amorphous In-Ga-O with In:Ga = 3:1, In atom (bonded to 6 O; 3.86 Å from the defect) at interstitial H (charge +1; as a hydroxyl; nearest metals In at 2.5 Å, In at 2.7 Å, In at 2.7 Å, In at 2.9 Å and In at 3.0 Å) | DFT (r2SCAN) (remark: such values missed their lab check, which had only other elements; a learned potential made the glass; includes a lasting rearrangement of the glass) | C_Q(¹¹⁵In): -135 MHz | η_Q: 0.19
amorphous InGaZnO4, In atom (bonded to 6 O at 2.07 to 2.33 Å), defect-free, quenched sample 1 | HSE06 on r2SCAN geometries (remark: such values missed their lab check, which had only other elements; a learned potential made the glass) | C_Q(¹¹⁵In): 297 MHz
amorphous In-Zn-O with In:Zn = 1:1, In atom (bonded to 6 O; 3.91 Å from the defect) at an O vacancy holding two H (charge 0; as two H on metals; the missing O was bonded to 4 In; nearest metals In at 2.1 Å, In at 2.2 Å, In at 2.2 Å, In at 2.3 Å and Zn at 3.5 Å) | DFT (r2SCAN) (remark: such values missed their lab check, which had only other elements; a learned potential made the glass) | C_Q(¹¹⁵In): 201 MHz | η_Q: 0.55
amorphous In-Ga-Zn oxide (In:Ga:Zn = 2:1:2), In atom (bonded to 6 O; to 5 O without the defect; 2.89 Å from the defect) at an O vacancy (charge +2; the missing O was bonded to 3 In; nearest metals In at 2.2 Å, In at 2.9 Å, In at 3.0 Å, Zn at 3.1 Å and Ga at 3.6 Å) | DFT (r2SCAN) (remark: such values missed their lab check, which had only other elements; a learned potential made the glass) | C_Q(¹¹⁵In): -351 MHz | η_Q: 0.75
In-Ga-Zn oxide (amorphous, 5:1:3 metal atomic ratio), In atom (bonded to 5 O at 2.07 to 2.17 Å), defect-free, quenched sample 1 | r2SCAN with semicore states (remark: such values missed their lab check, which had only other elements; a learned potential made the glass) | C_Q(¹¹⁵In): 254 MHz
In-Ga-Zn oxide (amorphous, 3:1:1 metal atomic ratio), In atom (bonded to 5 O at 2.05 to 2.29 Å), defect-free, quenched sample 4 | LAK on r2SCAN geometries (remark: such values missed their lab check, which had only other elements; a learned potential made the glass) | C_Q(¹¹⁵In): 239 MHz
In-Ga-Zn oxide (amorphous, 1:1:2 metal atomic ratio), In atom (bonded to 6 O at 2.10 to 2.31 Å), defect-free, quenched sample 6 | HSE06 on r2SCAN geometries (remark: such values missed their lab check, which had only other elements; a learned potential made the glass) | C_Q(¹¹⁵In): 332 MHz
amorphous In-Ga-O with In:Ga = 2:1, In atom (bonded to 6 O; 3.63 Å from the defect) at an O vacancy holding one H (charge -1; as H on metal; the missing O was bonded to 3 In and 1 Ga; nearest metals In at 1.7 Å, Ga at 2.2 Å, In at 2.2 Å, Ga at 2.5 Å and Ga at 3.5 Å) | HSE06 on r2SCAN geometries (remark: such values missed their lab check, which had only other elements; a learned potential made the glass; metals trap two of the electrons, and in HSE06 such forms are almost never as stable as charge +1; the sign means little, as η is near 1) | C_Q(¹¹⁵In): 81 MHz